Computed values

[revPBE] CuAlC2O6 (R-3, #148) (remark: doubtful: it includes the strain energy of another functional's geometry): formation energy = -1.41 eV atom⁻¹
[r²SCAN] NiCuAl2 (P4/mmm, #123): formation energy = -0.48 eV atom⁻¹
[LDA] Li2GeS3 (lithium metathiogermanate) (Cc, #9): formation energy = -0.99 eV atom⁻¹
[GGA-PBEsol] KPtS6I (P312, #149): formation energy = 0.05 eV atom⁻¹
[WC] MgNi3O4 (R-3m) (remark: doubtful: it includes the strain energy of another functional's geometry): formation energy = -1.38 eV atom⁻¹
[MACE-MPA-0 (machine-learned potential)] KNa2AgO2 (I4mm, #107): formation energy = -1.09 eV atom⁻¹
[LDA] ScAlN2 (P4/mmm, #123): formation energy = -2.04 eV atom⁻¹
[LDA] CdIn4As4S (R3m, #160) (remark: doubtful: it includes the strain energy of another functional's geometry): formation energy = -0.30 eV atom⁻¹
[SevenNet-l3i5 (machine-learned potential)] Zn2InAl3O8 (Cm, #8): formation energy = -2.26 eV atom⁻¹
[SCAN] MoCo2NiSi8 (R3m, #160) (remark: doubtful: it includes the strain energy of another functional's geometry): formation energy = -0.27 eV atom⁻¹
[PBE+D3(BJ)] BiSe (bismuth monoselenide) (F-43m, #216): formation energy = 0.14 eV atom⁻¹; vs observed: BiSe (P-3m1): formation enthalpy = -44 kJ/mol (298.15 K, solution calorimetry)
[rev-vdW-DF2] SrSnO2 (P21/m, #11): formation energy = -2.17 eV atom⁻¹
[PET-OMat-S (machine-learned potential)] SnSi4C5 (P3m1, #156): formation energy = 0.06 eV atom⁻¹
[GGA-PBE] KYS2 (R-3m, #166): formation energy = -1.90 eV atom⁻¹
[GGA-PBE] Pd4GeSi3 (Pm): formation energy = -0.51 eV atom⁻¹
[MACE-MPA-0 (machine-learned potential)] Mn3Ni (Pm-3m, #221): formation energy = -0.05 eV atom⁻¹
[PET-OMat-S (machine-learned potential)] PbSe (lead selenide) (P63/mmc, #194) (remark: doubtful: it includes the strain energy of another functional's geometry): formation energy = -0.50 eV atom⁻¹; vs observed: PbSe (Fm-3m): formation enthalpy = -99.6 kJ/mol, or -0.516 eV/atom
[GGA-PBE] Mn3Ru2Ge3 (Cmcm): formation energy = 0.00 eV atom⁻¹
[r²SCAN] α-ditungsten carbide (P-3m1, #164): formation energy = 0.04 eV atom⁻¹; vs observed: formation enthalpy = -26.4 kJ/mol, or -0.0912 eV/atom (298 K)
[LDA] Ga4Se3S (P3m1, #156) (remark: doubtful: it includes the strain energy of another functional's geometry): formation energy = -0.61 eV atom⁻¹
[r2SCAN+D3(BJ)] MoN (molybdenum mononitride) (I4/mmm, #139): formation energy = -0.29 eV atom⁻¹; vs observed: MoN (phase not stated): formation enthalpy = -17 kcal/mol, or -0.369 eV/atom
[GGA-PBEsol] Hf3GeO8 (Cmmm): formation energy = -2.96 eV atom⁻¹
[LAK] Ca4GaSb (R-3m, #166) (remark: doubtful: it includes the strain energy of another functional's geometry): formation energy = -0.58 eV atom⁻¹
[GGA-PBE] Co3O4 (Fd-3m) (remark: doubtful): formation energy = -0.90 eV atom⁻¹; vs observed: formation enthalpy = -891 kJ/mol, or -1.32 eV/atom (298 K)